Simulation summary

Calculations on a neutral vacant Al site (Va_Al) (site 4 of 4) in Al4Ga2N3P3 [Cm, No. 8] (calculated in a cell of 48 atoms) with PBEsol+D3(BJ) (remark: doubtful) yield a total spin magnetic moment of the cell of 0.012 μ_B and a largest local magnetic moment (spin contribution) of 0.001 μ_B. Calculations on a substitutional Ba impurity at the Sr site (Ba_Sr) in Pb3SrTe4 [Cmmm, No. 65] (1 out of 4) with TPSSh yield a calculated widest gap in the density of states around E_F of 1.508 eV and a calculated electronic gap between occupied and empty levels of 1.508 eV. With r²SCAN, we obtain for a substitutional Ge impurity at the As site (Ge_As) (3-fold site) in Mn2Cu2Ca3As4 [P-3m1, No. 164] (1 out of 12) a density of states N(E) averaged over approximately E_F ± 0.4 eV of 0.126 states/eV per atom, a total spin magnetic moment of the cell of 0.006 μ_B and a largest local magnetic moment (spin contribution) of 4.161 μ_B. With HSE06, we obtain for Zn4Cd4Se7Te [P3m1, No. 156] a calculated widest gap in the density of states around E_F of 0.752 eV and a calculated electronic gap between occupied and empty levels of 0.752 eV.